Calculated properties

PBEsol+D3(BJ) run on ordered Cd0.5Zn0.5S [R3m, No. 160], (11-20) surface, 8.0 Å slab finished: EA = 4.18 eV
r2SCAN meta-GGA run on WS2, atomically thin sheet finished: EA = 3.97 eV
DFT (PBE) run on cuprite (Cu2O), (111) surface, 10.0 Å slab finished: surface energy = 0.74 J/m^2
HSE06@PBE run on w-BN [P63mc, No. 186], (11-20) surface, 7.7 Å slab finished: valence band maximum below the vacuum level = 7.46 eV
r2SCAN meta-GGA run on 3R-CaSi2, neutral interstitial C (C_i), 48-atom supercell at -1.2% (0001) epitaxial strain finished: D(E) averaged from about 0.4 eV below to about 0.4 eV above EF = 0.152 states/eV per atom
HSE06@PBE run on CaCN2 [R-3m, No. 166], (11-20) surface, 5.6 Å slab finished: EA = 1.42 eV
PBE+D3(BJ) run on BiSbTe3 [P1], neutral Bi vacancy (site 1 of 3), 30-atom cell finished: calculated HOMO-LUMO energy gap ΔEHL = 0.000 eV
DFT (PBE) run on NbTaO5 [P21/m, No. 11], (010) surface, 7.7 Å slab finished: EA = 3.99 eV
DFT (PBEsol) run on GeSiO4 [C2221], neutral O vacancy (site 1 of 2), 24-atom cell, from the pure elements (remark: doubtful: it includes the strain energy of another functional's geometry) finished: defect formation energy = 3.87 eV
PET-OMAD-S (machine-learned potential) run on Zn2Ag2LaNa [Cm, No. 8], (010) surface, 9.3 Å slab finished: surface energy = 0.81 J/m^2
PET-OMat-S (machine-learned potential) run on AuPdSn2 [P-3m1], (11-20) surface, 4.2 Å film finished: surface energy = 0.60 J/m^2
DFT (PBEsol) run on MoWTaN3 [P3m1, No. 156] finished: D(E) averaged from about 0.4 eV below to about 0.4 eV above EF = 0.465 states/eV per atom